{"compound": "near-interface V_O, SiO2 on the polar faces of Al0.25Ga0.75N", "system": "1.0 Å into amorphous SiO2 from interface 1 (metal-polar Al0.25Ga0.75N(0001)/SiO2)", "method": "r2SCAN", "remark": "one site in one model; shallow levels aren't counted; includes a wider rearrangement of the stack", "charge state with minimum formation energy at the Al0.25Ga0.75N VBM [e]": 2, "lowest-energy charge state with the Fermi level at the Al0.25Ga0.75N CBM [e]": 0.00}
{"compound": "polar orthorhombic (Pca21) ZrO2 with La on 6.25% of the cation sites and compensating vacancies on 1.56% of the O sites", "system": "(001) film at 0% biaxial strain, one quasi-random Zr30La2O63 cell, uniform polarization reversal through the tetragonal structure", "method": "r2SCAN+rVV10", "cell volume per cation at the saddle point [Å3]": 34.62, "theoretical VBM–CBM gap (at the transition state) [eV]": 3.92}
{"compound": "the reaction cyclo[C(CH3)(SiI2)CHCHCHCH]* → cyclo[C(CH3)(SiI)CHCHCHCH]* + I* on Sc/Si-terminated ScSi(010) (axes c < a < b)", "method": "r2SCAN+rVV10//rev-vdW-DF2", "remark": "the same calculation in rev-vdW-DF2 missed its lab check; a pose with a barely broken bond is lower; further bonds break past the saddle", "activation energy from the adsorbed reactant [eV]": 0.23}
{"compound": "wz-AlN:Mg,Ti with 16.7% Mg and 16.7% Ti as percentages of all cation sites", "system": "(0001) thin film, -3% epitaxial strain, one Al32Mg8Ti8N48 SQS supercell, lowest unconstrained path found for ferroelectric switching of 48 f.u.", "method": "r2SCAN+rVV10", "cell volume per cation at the saddle point [Å3]": 21.48, "c/a ratio at the transition state": 1.682, "theoretical VBM–CBM gap (at the transition state) [eV]": 1.83}
{"compound": "single Pt adatom at an A step (with a square microfacet) of Ag(111)", "method": "PBEsol", "remark": "the adatom is metastable, as it's lower once it enters or rearranges the surface", "E_step − E_terrace (adatom at the lower step edge) [eV]": -1.052}
{"compound": "decomposition of surface-bound Ni(C2H4)Cl to surface-bound NiCl and C2H4 on aluminum-terminated NiAl(100)", "method": "harmonic transition-state theory on optB88-vdW//rev-vdW-DF2", "remark": "the same calculation in rev-vdW-DF2 missed its lab check on barriers", "log10 of the forward rate constant in s⁻¹ at 200 °C": 7.3, "log10 of the forward rate constant in s⁻¹ at 300 °C": 8.4, "log10 of the forward rate constant in s⁻¹ at 400 °C": 9.1, "log₁₀(k_−1/s⁻¹), reverse step, per site with θ = 1 for each reacting adsorbate, T = 300 °C": 5.6}
{"compound": "the reaction CH3OH* → CH2OH* + H* on Rh(211) precovered with 1.7 (EtCp) per nm²", "system": "1.78 nm² cell", "method": "harmonic transition-state theory on rev-vdW-DF2", "remark": "this method missed its lab check on clean surfaces' barriers; any barrier to entering the layer is left out", "log₁₀ of the reaction probability per gas-surface collision at 300 °C, without blocking by the layer": -1.5}
{"compound": "HfO2(001) (monoclinic, clean surface)", "system": "N atom (bonded to 2 C and Hf) of intact adsorbed HfCp(NMe2)3, at a coverage of 0.95/nm²", "method": "r2SCAN+rVV10", "remark": "the surface is metastable, as it has a lower form; partly dissociated, with a bond stretched by over 18%; a bond of the surface opens", "bond distance R(N–C) [Å]": 1.46, "bond distance R(N–Hf) [Å]": 2.12, "vertical position with respect to the top non-H surface atom prior to adsorption [Å]": 3.1}
{"compound": "metathesis reaction MoH(O)2F + SiH4 → MoH2(O)2 + SiH3F in the gas phase", "method": "ωB97X-D3(BJ)", "entropy of activation at 298 K with respect to the free reactants (singlet channel, 1 bar standard state) [J/(mol K)]": -144.5, "ΔE_ZPE (singlet TS minus separated reactants) [kJ mol⁻¹]": 8.3}
{"compound": "α-cristobalite SiO2(101) with 4.9 single silanols per nm²", "system": "reaction Y-O-H* + ZrCl4 → Y-O-ZrCl3* + HCl (next cycle's ligand exchange; following O-H* + YCp3 → O-Y(C5H5)2* + CpH and then O-Y(C5H5)2* + H2O → O-Y(C5H5)(OH)* + CpH and then O-Y(C5H5)(OH)* + H2O → O-Y(OH)2* + CpH; the grafted Y is bonded to three O and one OH of the surface), 1.63 nm² cell", "method": "RPBE//r2SCAN+rVV10", "remark": "not checked against measurements; a surface group had already gained or lost an atom, unlike in the equation; includes a rearrangement of the surface; the starting fragment isn't quite the equation's", "reactant adsorption energy (negative if bound) [eV]": -1.22}
{"compound": "CH2CHCH on nickel-terminated δ-Ni2Si(100) (axes b < a < c) with a pre-existing SiCl coverage of 8.6 per nm²", "system": "slab area 1.05 × 10⁻¹⁴ cm² per cell", "method": "optB88-vdW//rev-vdW-DF2", "remark": "the same calculation in rev-vdW-DF2 missed its lab check on clean surfaces; the surface itself rearranges; the layer rearranges into a higher form than its reference, and a lower one may exist; the layer has a lower arrangement that the search missed", "formation energy (reference species: CH4(g), H2(g)) [eV]": 6.20, "ΔE_ads relative to the clean surface (positive = weaker adsorption) [eV]": 3.33}
{"compound": "amorphous gallium-zinc oxide (1:1 Ga:Zn)", "system": "Ga atom (bonded to 4 O; 3.96 Å from the defect) at interstitial H (charge -1; as a hydroxyl; nearest metals Zn at 2.2 Å, Zn at 2.3 Å, Ga at 2.4 Å, Ga at 2.5 Å and Zn at 2.6 Å)", "method": "LAK on r2SCAN geometries", "remark": "such values missed their lab check; a learned potential made the glass; metals trap two of the electrons; includes a lasting rearrangement of the glass", "C_Q (e²qQ/h) of ⁷¹Ga [MHz]": -13.3}
{"compound": "amorphous gallium-zinc oxide (1:2 Ga:Zn)", "system": "O atom (neighbours Zn at 1.91 Å (which has 4 O), Ga at 1.95 Å (5 O), Zn at 2.01 Å (4 O), Zn at 2.02 Å (5 O)), defect-free, melt-quenched sample 4, broadened by 1 eV, energy scale aligned to the experimental peak of ZnO", "method": "r2SCAN with half a core hole", "remark": "not checked against measurements; a learned potential made the glass", "O K-edge XAS peak cross-section (1st of 4 peaks) [Mb]": 1.08, "peak absorption cross section at the oxygen K edge (2nd peak out of 4) [Mb]": 1.02, "O K-edge XANES peak cross-section (peak 3 of 4) [Mb]": 0.93, "σ_abs at the 4th of 4 O K-edge maxima [Mb]": 0.67}
{"compound": "otherwise H-saturated Si(001)(2×1) containing rebonded SB steps", "system": "reaction GeCl4(g) → GeCl3* + Cl* (dissociative adsorption) at the two atoms of the upper terrace's last dimer (bare Si and bare Si), slab model with a 4.73 nm² lateral cell", "method": "HSE06-D3(BJ)//r2SCAN+rVV10 with a ωB97M-V cluster correction", "remark": "r2SCAN+rVV10 missed its lab check on barriers", "surface reaction barrier from the adsorbed reactant, E_act [eV]": 0.24, "E_TS − E(separated reactants) [eV]": -0.23, "reverse barrier [eV]": 3.15, "maximum uphill energy along the reaction pathway, from any state to any later one [eV]": 0.24}
{"compound": "aluminum arsenide (AlAs)", "system": "Te substitutional on As paired with a vacant As site, charge 0, atom: Te with 4 Al at 2.67 to 3.10 Å, part of the defect", "method": "PBEsol ΔSCF on r2SCAN geometries", "remark": "such values missed their lab check, which had only other elements; one k-point can split like atoms by about 0.3 eV", "Te 3d core-level binding energy shift relative to substitutional Te on the As site in charge state +1 [eV]": -0.53}
{"compound": "H_i near the a-La2O3/a-HfO2 interface", "system": "2.6 Å deep in the amorphous HfO2 measured from interface #1, number of bonds: 1 to O for charge +1 e, 1 to Hf and 2 to La for charge -1 e", "method": "HISS", "remark": "one site in one model; not converged with the cell's size; its depth differs with its charge; the same calculation in HSE06 missed its lab check", "defect level (+1/-1) above E_V of a-La2O3 [eV]": 3.35}
{"compound": "InAl7N8", "space_group": "No. 8", "system": "Re substitutional on In, alloy with ordered site occupancies", "method": "HSE06", "remark": "a charge may not be stable", "most positive thermodynamically stable charge state [e]": 4}
{"compound": "F-43m phase of AlP with Sn-for-Al substitution at 6.25% of the Al positions (doping level 1.5×10²¹ cm⁻³)", "system": "periodic charge-neutral doping, pristine r2SCAN lattice constants, SOC not included", "method": "r2SCAN", "remark": "not checked against measurements; the Fermi level is uncertain", "height of the Fermi level above the conduction band bottom [eV]": 0.461}
{"compound": "a-InGaZnO (In:Ga:Zn = 2:1:3)", "system": "O atom (bonded to 4 Zn; 2.99 Å from the defect) at an O vacancy (charge +2; the missing O was bonded to 1 In, 1 Ga and 2 Zn; nearest metals Zn at 2.1 Å, Zn at 2.3 Å, In at 2.4 Å, Ga at 2.4 Å and Zn at 3.3 Å)", "method": "r2SCAN", "remark": "not checked against measurements; a learned potential made the glass; without the cell's charged background, about 0.2 eV higher per unit of positive charge; with the core hole its sign may differ", "initial-state ΔBE(O 1s) vs. the O mean in the defect-free film [eV]": 0.01, "O 1s binding energy shift in the initial-state approximation, relative to the same atom without the defect [eV]": 0.43}
{"compound": "a-InGaZnO (In:Ga:Zn = 3:1:1)", "system": "O atom (bonded to 2 In, 1 Ga and 1 Zn; 2.64 Å from the defect) at an O vacancy with one H 2.9 Å away (charge -1; as H on metal; the missing O was bonded to 2 In, 1 Ga and 1 Zn; the metals nearest to the vacant site are In at 1.4 Å, Ga at 1.7 Å, In at 2.5 Å, Zn at 2.5 Å and In at 3.6 Å)", "method": "r2SCAN", "remark": "such values missed their lab check; a learned potential made the glass; metals trap two of the electrons, and in HSE06 such forms are almost never as stable as charge +1", "nuclear quadrupole coupling constant C_Q of ¹⁷O [MHz]": -2.93, "asymmetry η_Q of the quadrupole coupling tensor": 0.52}
{"compound": "cyclic CH2CH2CH2CH2CH2 adsorbed on the Si-terminated HfSi(210) surface (lattice parameters b < c < a)", "method": "RPBE//rev-vdW-DF2", "remark": "the same calculation in rev-vdW-DF2 missed its lab check", "adsorbate binding energy (negative = attractive) [eV]": 0.07, "formation energy (reference species: CH4(g), H2(g)) [eV]": 4.18}
{"compound": "c-boron nitride", "system": "Cl substitutional on N, neutral charge state, defect density 1×10²⁰ cm⁻³", "method": "HSE06 (partly with r2SCAN force constants) + T-matrix and Boltzmann transport", "remark": "the same calculation in r2SCAN missed its lab check; from a small supercell, whose images affect the defect strongly", "mean phonon-defect scattering rate τ⁻¹ at 3 THz from the mass perturbation V_M alone [ns⁻¹]": 0.066, "mean phonon-defect scattering rate τ⁻¹ at 4 THz from the mass perturbation V_M alone [ns⁻¹]": 0.23, "mean phonon-defect scattering rate τ⁻¹ at 6 THz from the mass perturbation V_M alone [ns⁻¹]": 1.4, "mean phonon-defect scattering rate τ⁻¹ at 8 THz from the mass perturbation V_M alone [ns⁻¹]": 6.6, "mean phonon-defect scattering rate τ⁻¹ at 12 THz from the mass perturbation V_M alone [ns⁻¹]": 94, "mean phonon-defect scattering rate τ⁻¹ at 16 THz from the mass perturbation V_M alone [ns⁻¹]": 84}
{"compound": "amorphous indium-zinc oxide (2:1 In:Zn)", "system": "O atom (bonded to 3 In; 2.65 Å from the defect) at interstitial H (charge -1; as a hydroxyl; nearest metals In at 2.6 Å, In at 2.8 Å, In at 2.8 Å, In at 2.8 Å and In at 3.2 Å)", "method": "LAK on r2SCAN geometries", "remark": "such values missed their lab check; a learned potential made the glass; it may ionize in a larger cell; metals trap two of the electrons, and in HSE06 such forms are almost never as stable as charge +1; includes a lasting rearrangement of the glass", "nuclear quadrupole coupling constant C_Q of ¹⁷O [MHz]": 4.34}
{"compound": "amorphous phase of HfSiO4", "system": "reaction Hf-O + CH3OH → Hf-OCH3 + H-O of one molecule with one Hf-O bond, for a single site chosen for its low-energy transition state, bond length 1.98 Å, the Hf under attack bound to 6 O and the departing O to 1 Si and 1 Hf at 142° to that bond", "method": "PBE0-D3(BJ) on r2SCAN+rVV10 geometries", "remark": "the same calculation in r2SCAN+rVV10 missed its lab check on reaction energies; a learned potential made the glass; other bonds change too; the search is unsure in glasses with a metal; the attacked bond doesn't fully break", "energy of the product minus that of the free molecule plus the empty glass [eV]": -1.07}
{"compound": "clean GaAs(110)", "system": "reaction H2S(g) → SH* + H* (dissociative adsorption; SH goes to the Ga atom and H to the As atom) at two top atoms that face each other across a trough (bare Ga and bare As), 1.35 nm² cell", "method": "transition-state theory on ωB97M-V//r2SCAN+rVV10", "remark": "r2SCAN+rVV10 missed its lab check on barriers", "log rate (base 10, s⁻¹ per free site) with the gas at 1 Torr as the initial state, at 400 °C": 3.5, "log rate (base 10, s⁻¹ per free site) with the gas at 1 Torr as the initial state, at 550 °C": 3.2, "log rate (base 10, s⁻¹ per free site) with the gas at 1 Torr as the initial state, at 700 °C": 3.1, "log10 k (s⁻¹) for barrier crossing from the adsorbed state, 400 °C": 9.1, "log10 k (s⁻¹) for barrier crossing from the adsorbed state, 550 °C": 9.7, "log10 k (s⁻¹) for barrier crossing from the adsorbed state, 700 °C": 10.2}
{"compound": "molybdenum mononitride (MoN)", "space_group": "No. 62", "system": "Ar bound to the N vacancy, Ar coordinated by 6 Mo and 8 N", "method": "r2SCAN", "remark": "rough, from a coarse k-mesh", "relaxation volume ΔV_rel [Å3]": 12.3}
{"compound": "amorphous phase of ZnSnO3", "system": "reaction Zn-O + HF → Zn-F + H-O of one molecule with one Zn-O bond, one reaction site chosen for a low transition state: 2.07 Å bond, attacked Zn 4-fold coordinated by O, leaving O linked to 3 Zn and 1 Sn, making angles of 97°, 111° and 125° with the bond", "method": "PBE0-D3(BJ) on r2SCAN+rVV10 geometries", "remark": "a learned potential made the glass; the molecule falls apart with no barrier", "theoretical HOMO–LUMO gap of the product cell at Γ [eV]": 3.15}
{"compound": "Bi diffusion in bulk Cu", "method": "PBEsol", "remark": "the same calculation in r2SCAN missed its lab check", "relative energy of substitutional Bi, referenced to the most stable Bi state there [eV]": 0.00, "relative energy of the substitutional Bi–vacancy pair on Cu sites, referenced to the most stable Bi state there [eV]": 0.65}
{"compound": "amorphous indium-zinc oxide (1:2 In:Zn)", "system": "Zn atom (bonded to 4 O at 1.99 to 2.10 Å), pristine, quenched model 6", "method": "LAK on r2SCAN geometries", "remark": "such values missed their lab check; a learned potential made the glass", "⁶⁷Zn quadrupole coupling constant (C_Q) [MHz]": 15.8}
{"compound": "clean MgO(100)", "system": "O atom (bonded to C, and to Mg of the surface; one of 2 alike) of intact adsorbed CoCp(CO)2, at a coverage of 0.71/nm²", "method": "r2SCAN on r2SCAN+rVV10 geometries", "remark": "less sure, as electrons probably drifted into a level that the hole pulls down", "Bader atomic charge q(O) in the core-hole final state, hole charge counted [e]": -0.72, "change in adsorbate Bader electron population from the ground state to the core-hole state (overestimates electron transfer)": 0.14}
{"compound": "gaseous CrO2F", "system": "name: fluorodioxochromium", "method": "G0W0@ωB97X-D3(BJ)//ωB97X-D3(BJ)", "remark": "not checked against measurements", "binding energy of occupied level 7, counted from the highest, with levels of like energy grouped [eV]": 14.9, "binding energy of occupied level 8, counted from the highest, with levels of like energy grouped [eV]": 14.9, "binding energy of occupied level 9, counted from the highest, with levels of like energy grouped [eV]": 15.4, "binding energy of occupied level 10, counted from the highest, with levels of like energy grouped [eV]": 15.6, "binding energy of occupied level 11, counted from the highest, with levels of like energy grouped [eV]": 15.7, "binding energy of occupied level 12, counted from the highest, with levels of like energy grouped [eV]": 16.3}
{"compound": "4H polytype of SiC (P6₃mc) with cadmium substituted for 2.78% of its silicon atoms (1.3×10²¹ dopants per cm³)", "system": "ordered array of neutral impurities on hexagonal (h) sites, 4 nearest-neighbor C, pure host's r2SCAN lattice, local symmetry 3m, spin-orbit coupling neglected", "method": "LAK on r2SCAN geometries", "remark": "not checked against measurements; another form is close in energy, and other methods may prefer it", "change in energy on doping of the lowest minority-spin level arising from the splitting of the conduction band edge [eV]": 0.065, "share of the minority-spin CBM spectral weight carried by the lowest split level [%]": 70, "change in energy with doping of the next-to-lowest level split from the bottom of the conduction band, for minority spin [eV]": 0.336, "spectral weight of the second-lowest minority-spin level derived from the conduction-band edge [%]": 24}